DFT results

SnS-type phase of monolayer SnS, biaxial strain ε = +1%, relaxation started from a polar configuration / DFT (LDA) (remark: not checked against measurements) / valence band maximum relative to the vacuum above: -4.667 eV / conduction band minimum relative to the vacuum above: -3.420 eV